We ran r2SCAN meta-GGA on Fe(Mo) in WMo2Cr (P4/mmm, no. 123) (1 out of 16) and found that its spin polarization P close to the Fermi level is 13.09 % and its largest on-site spin moment is 2.869 Bohr magnetons.

We ran HSE03 on a (11-20)-oriented surface of RuNiCu2 (R3m, no. 160) (3.9 Å slab) and found that its spin polarization P close to the Fermi level is -14.24 % and its largest on-site spin moment is 1.539 Bohr magnetons.

When MnAuZn6 (P4/mmm) is calculated with vdW-DF-cx (remark: doubtful), the spin polarization P close to the Fermi level is -24.04 %.

We ran DFT (PBEsol) on a (10-10)-oriented surface of SmAgPb (P6_3mc, no. 186) (4.2 Å slab) and found that its spin polarization P close to the Fermi level is 73.51 % and its largest on-site spin moment is 5.814 Bohr magnetons.

We ran r2SCAN meta-GGA on Va(Ti)⁰ (next to 1 Al, 12 Fe and 3 Ti) in Ti3Fe8Al (R3m, no. 160) (36-site supercell) (remark: doubtful) and found that its spin polarization P close to the Fermi level is -0.53 %, its M_tot per cell is 39.24 Bohr magnetons and its largest on-site spin moment is 2.209 Bohr magnetons.

We ran r2SCAN+rVV10 on a (110)-oriented surface of Fe2PtPdNi2 (P4/mmm, no. 123) (5.6 Å slab) (remark: doubtful) and found that its spin polarization P close to the Fermi level is -69.24 %.

We ran AM05 on the (110) surface of TiNb2Mn3 (P4/mmm) (8.5 Å film) and found that its spin polarization P close to the Fermi level is -23.57 % and its largest on-site spin moment is 1.505 Bohr magnetons.

When LaMnOTe2 (C2/m, no. 12) is calculated with DFT (PBEsol) (remark: not the ground state; doubtful: the average over energy may be far from the value at the Fermi level itself, and can even change the other way), the spin polarization P close to the Fermi level is 9.34 %.